DFT results

We ran ωB97M-V//PBE0-D3(BJ) on the gas-phase reaction Al2I6 → 2 AlI3 (remark: not checked against measurements) and found that its reaction enthalpy for dissociation at 298 K is 105.2 kJ/mol.

When the gas-phase reaction [La(NHtBu)3]2 → 2 La(NHtBu)3 is calculated with PBE0-D3(BJ) (remark: not checked against measurements), the reaction enthalpy for dissociation at 298 K is 212.8 kJ/mol and the ΔS of reaction at T = 298 K and p = 1 bar is 198 J/(mol K).

When the gas-phase reaction [In(OH)]2 → 2 In(OH) is calculated with CCSD(T)//PBE0-D3(BJ) (remark: not checked against measurements), the reaction enthalpy for dissociation at 298 K is 152.0 kJ/mol.

We ran r2SCAN-D4//PBE0-D3(BJ) on the gas-phase reaction [Cd(OH)2]2 → 2 Cd(OH)2 (remark: not checked against measurements; a structure keeps a stray imaginary mode) and found that its reaction enthalpy for dissociation at 298 K is 134.6 kJ/mol.

When the gas-phase reaction [Al(NEtMe)3]2 → 2 Al(NEtMe)3 is calculated with ωB97M-V//PBE0-D3(BJ) (remark: not checked against measurements), the reaction enthalpy for dissociation at 298 K is 214.7 kJ/mol, the ΔG (298 K, 1 bar) is 138 kJ/mol, the ΔG (500 K, 1 bar) is 87 kJ/mol and the ΔG (700 K, 1 bar) is 38 kJ/mol.

When the gas-phase reaction [AlCl2(SMe)]2 → 2 AlCl2(SMe) is calculated with r2SCAN-D4//PBE0-D3(BJ) (remark: not checked against measurements), the reaction enthalpy for dissociation at 298 K is 206.4 kJ/mol.

When the gas-phase reaction [Be(OMe)2]2 → 2 Be(OMe)2 is calculated with ωB97M-V//PBE0-D3(BJ) (remark: not checked against measurements), the reaction enthalpy for dissociation at 298 K is 232.4 kJ/mol, the ΔG (298 K, 1 bar) is 160 kJ/mol, the ΔG (500 K, 1 bar) is 112 kJ/mol and the ΔG (700 K, 1 bar) is 66 kJ/mol.

When the gas-phase reaction [Sn(OiPr)4]2 → 2 Sn(OiPr)4 is calculated with PBE0-D3(BJ) (remark: not checked against measurements), the reaction enthalpy for dissociation at 298 K is 127.7 kJ/mol and the ΔS of reaction at T = 298 K and p = 1 bar is 218 J/(mol K).

When the gas-phase reaction [BMe2(SMe)]2 → 2 BMe2(SMe) is calculated with ωB97M-V//PBE0-D3(BJ) (remark: not checked against measurements), the reaction enthalpy for dissociation at 298 K is 34.9 kJ/mol, the ΔG (298 K, 1 bar) is -33 kJ/mol, the ΔG (500 K, 1 bar) is -77 kJ/mol and the ΔG (700 K, 1 bar) is -119 kJ/mol.

When the gas-phase reaction [HfH4]2 → 2 HfH4 is calculated with PBE0-D3(BJ) (remark: not checked against measurements), the reaction enthalpy for dissociation at 298 K is 171.5 kJ/mol and the ΔS of reaction at T = 298 K and p = 1 bar is 127 J/(mol K).

When the gas-phase reaction [Ti(nPr)4]2 → 2 Ti(nPr)4 is calculated with r2SCAN-D4//PBE0-D3(BJ) (remark: not checked against measurements; the dimer is a loose pair), the reaction enthalpy for dissociation at 298 K is 29.6 kJ/mol.

We ran CCSD(T)//PBE0-D3(BJ) on the gas-phase reaction [IrCl(CO)2]2 → 2 IrCl(CO)2 (remark: not checked against measurements) and found that its reaction enthalpy for dissociation at 298 K is 232.5 kJ/mol.

When the gas-phase reaction [InF3]2 → 2 InF3 is calculated with CCSD(T)//PBE0-D3(BJ), the reaction enthalpy for dissociation at 298 K is 203.1 kJ/mol.

When the gas-phase reaction [Hf(NH2)4]2 → 2 Hf(NH2)4 is calculated with PBE0-D3(BJ) (remark: not checked against measurements), the reaction enthalpy for dissociation at 298 K is 149.6 kJ/mol and the ΔS of reaction at T = 298 K and p = 1 bar is 223 J/(mol K).

When the gas-phase reaction [GaCl2(SH)]2 → 2 GaCl2(SH) is calculated with ωB97M-V//PBE0-D3(BJ) (remark: not checked against measurements), the reaction enthalpy for dissociation at 298 K is 119.9 kJ/mol, the ΔG (298 K, 1 bar) is 60 kJ/mol, the ΔG (500 K, 1 bar) is 16 kJ/mol and the ΔG (700 K, 1 bar) is -27 kJ/mol.

We ran CCSD(T)//PBE0-D3(BJ) on the gas-phase reaction Sc2Br6 → 2 ScBr3 (remark: not checked against measurements) and found that its reaction enthalpy for dissociation at 298 K is 209.0 kJ/mol.